Simulation summary

Formula  System  Method  Remark  Result
amorphous Ga-Zn mixed oxide with a molar Ga-to-Zn ratio of 1:5  Zn atom (bonded to 4 O; 3.31 Å from the defect) at an O vacancy with one H 2.1 Å away (charge -1; as H on metal; the missing O was bonded to 1 Ga and 2 Zn; the metals nearest to the vacant site are Ga at 1.4 Å, Zn at 1.7 Å, Zn at 1.7 Å, Zn at 2.9 Å and Ga at 3.2 Å)  r2SCAN  such values missed their lab check; a learned potential made the glass; metals trap two of the electrons, and in HSE06 such forms are almost never as stable as charge +1  ⁶⁷Zn quadrupole coupling C_Q (eQV_zz/h) 8.6 MHz; electric field gradient asymmetry parameter 0.86
amorphous Ga-Zn oxide (Ga:Zn = 2:1)  Zn atom (bonded to 4 O; 3.54 Å from the defect) at an O vacancy (charge 0; the missing O was bonded to 2 Ga and 1 Zn; nearest metals Ga at 1.6 Å, Zn at 1.8 Å, Ga at 2.3 Å, Ga at 2.5 Å and Zn at 3.4 Å)  r2SCAN  such values missed their lab check; a learned potential made the glass  ⁶⁷Zn quadrupole coupling C_Q (eQV_zz/h) 11.8 MHz; electric field gradient asymmetry parameter 0.40
amorphous phase of In-Ga-Zn-O with 5:1:6 cation stoichiometry  Zn atom (bonded to 4 O; 2.47 Å from the defect) at interstitial H (charge +1; as a hydroxyl; nearest metals Zn at 2.5 Å, Zn at 2.5 Å, Zn at 2.5 Å, Zn at 2.6 Å and Zn at 2.8 Å)  HSE06 on r2SCAN geometries  such values missed their lab check; a learned potential made the glass; includes a lasting rearrangement of the glass  ⁶⁷Zn quadrupole coupling C_Q (eQV_zz/h) 18.6 MHz
amorphous In-Zn mixed oxide with a molar In-to-Zn ratio of 1:5  Zn atom (bonded to 4 O; 2.17 Å from the defect) at an O vacancy holding one H (charge +1; as H on metal; the missing O was bonded to 4 Zn; nearest metals Zn at 1.9 Å, Zn at 2.0 Å, Zn at 2.2 Å, Zn at 2.3 Å and Zn at 2.7 Å)  r2SCAN  such values missed their lab check; a learned potential made the glass; the sign means little, as η is near 1  ⁶⁷Zn quadrupole coupling C_Q (eQV_zz/h) 14.4 MHz; electric field gradient asymmetry parameter 0.99
amorphous In-Zn mixed oxide with a molar In-to-Zn ratio of 1:2  Zn atom (bonded to 4 O; to 5 O without the defect; 3.57 Å from the defect) at an O vacancy with one H 2.6 Å away (charge -1; as H on metal; the missing O was bonded to 2 In and 1 Zn; the metals nearest to the vacant site are Zn at 1.7 Å, In at 1.7 Å, In at 1.9 Å, In at 3.2 Å and Zn at 3.7 Å)  LAK on r2SCAN geometries  such values missed their lab check; a learned potential made the glass; metals trap two of the electrons, and in HSE06 such forms are almost never as stable as charge +1  ⁶⁷Zn quadrupole coupling C_Q (eQV_zz/h) -17.0 MHz
amorphous In-Ga-Zn oxide (In:Ga:Zn = 2:1:3)  Zn atom (bonded to 4 O at 1.88 to 2.03 Å), defect-free, quenched sample 6  r2SCAN  such values missed their lab check; a learned potential made the glass  ⁶⁷Zn quadrupole coupling C_Q (eQV_zz/h) 21.6 MHz; electric field gradient asymmetry parameter 0.74
amorphous InGaZnO4 quenched at 270 K/ps  Zn atom (bonded to 4 O; 2.65 Å from the defect) at interstitial H (charge -1; as a hydroxyl; nearest metals In at 2.4 Å, In at 2.6 Å, Zn at 2.6 Å, Zn at 2.8 Å and Ga at 2.9 Å)  HSE06 on r2SCAN geometries  such values missed their lab check; a learned potential made the glass; it may ionize in a larger cell; metals trap two of the electrons, and in HSE06 such forms are almost never as stable as charge +1; includes a lasting rearrangement of the glass; the sign means little, as η is near 1  ⁶⁷Zn quadrupole coupling C_Q (eQV_zz/h) -26.4 MHz
amorphous In-Zn mixed oxide with a molar In-to-Zn ratio of 1:3  Zn atom (neighbours O at 1.94, 1.98 and 1.99 Å; H at 1.64 Å; nearest metal Zn at 2.80 Å; 1.64 Å from the defect) at an O vacancy holding one H (charge -1; as H on metal; the missing O was bonded to 1 In and 3 Zn; nearest metals Zn at 1.9 Å, Zn at 2.0 Å, Zn at 2.1 Å, In at 2.2 Å and Zn at 3.1 Å)  r2SCAN  such values missed their lab check; a learned potential made the glass; it may ionize in a larger cell; metals trap two of the electrons, and in HSE06 such forms are almost never as stable as charge +1  ⁶⁷Zn quadrupole coupling C_Q (eQV_zz/h) -15.2 MHz; electric field gradient asymmetry parameter 0.17